First-principles data

Task: estimate the HSE06 hybrid DFT result for a fluorine divacancy (Vac$_{\mathrm{F}}$–Vac$_{\mathrm{F}}$) in fluorite CaF$_{2}$ (most favourable atomic arrangement for each defect charge) (remark: a doubtful electronic state; not checked against measurements).
Answer: (0/-1) level relative to the valence band maximum 8.55 eV, shift per unit pressure of the (0/-1) defect level measured from the valence band edge, E$_{T}$ − E$_{V}$ 43 meV/GPa and pressure coefficient of the depth of the (0/-1) charge transition level below the conduction band edge 33 meV/GPa

Q: What does HSE06 (relaxed in HSE06) give for interstitial H in amorphous In-Sn-Zn oxide (In:Sn:Zn = 4:1:1) (remark: a learned potential made the glass; not checked against measurements; the RPA puts such levels lower in energy; some of its traps are shallow in r2SCAN, and may ionise in a larger cell)?
A: The σ[ε(+1/-1)] over samples, each charge at its lowest-energy site is 0.09 eV.

Q: What does r2SCAN+rVV10 give for an isolated Rh adatom on the bare Si–O–Si-reconstructed α-quartz SiO$_{2}$(0001) slab (remark: functionals disagree on its spin)?
A: The d$_{TS}$(ad–O), shortest, lowest-barrier hop is 2.27 Å, the Δz from the clean surface's topmost atom, at the saddle point of the hop with the lowest activation energy is 1.86 Å, the Bader partial charge at the lowest-barrier hop's transition state is 0.06 e and the magnitude of the adatom's Hirshfeld spin moment at the transition state of the lowest-barrier hop is 1.05 μB.

Q: What does HSE06 hybrid DFT give for Be on Ga's site next to Li on Ga's site in beta-Ga2O3 (space group C2/m) (charge -2, spin 1/2, on the Ga site with 4 O at a mean 1.84 Å and the Ga site with 6 O at a mean 2.00 Å, about C1 symmetry, nucleus: Be with 4 O at 1.63 to 1.74 Å, part of the defect, 1.69 Å from the atom with the most spin)?
A: The isotropic hyperfine coupling constant for ⁹Be is 3.98 MHz, the dipolar hyperfine coupling constant T of ⁹Be (A∥ = a$_{iso}$ + 2T) is -1.44 MHz, the ⁹Be quadrupole coupling constant is 0.60 MHz, the EFG asymmetry parameter η is 0.33, the atomic spin population (Voronoi partitioning) is -0.009 electrons and the net s-electron spin within the atom's projector augmented-wave sphere is -0.003 electrons.

Task: estimate the DD-RSH-CAM result for Ir substituting for Hf (Ir$_{\mathrm{Hf}}$) in 1T-HfS$_{2}$ (remark: a further charge may be stable).
Answer: highest stable charge state 0.00 e and lowest stable defect charge state -1 e

Q: What does HSE06 hybrid DFT give for a regular Hf atom (as a self-trapping site) near the interface of La-doped HfO2/SiO2 on Si(001) (0.7 Å into the amorphous HfO2 from interface 2, the first interface of SiO2 with HfO2, at a site bonded to 5 O) (remark: one site in one model; shallow levels aren't counted)?
A: The defect charge stable across the Si bandgap is 0.00 e.

Task: estimate the r2SCAN+rVV10 result for the band of the N-H stretch of weakly hydrogen-bonded NH bonded to three Ga (one mode per cell) at the reacting site after the step N-H* + SiMe3(NMe2) → N-SiMe3* + HNMe2 on GaN(10$\bar{1}$0) surface with each top-layer Ga capped by one NH$_{2}$ and each top-layer N by one H (lateral cell size 1.0 nm²) (remark: the product may have lower forms; rough for a hydrogen-bonded group).
Answer: 0→1 transition wavenumber (Morse oscillator estimate) 3234 1/cm

Task: estimate the r2SCAN+rVV10 result for a neutral Sn atom on C's site in bare diamond(001)-2×1 (1.01 nm² slab cell) (remark: includes a rearrangement of the surface).
Answer: Bader charge of the Sn atom (in the third atomic layer (between the dimer rows)) 1.75 e, Bader charge of the Sn atom (in the fourth atomic layer (between the dimer rows)) 1.76 e and Bader charge of the Sn atom (in the fourth atomic layer (under a dimer row)) 1.77 e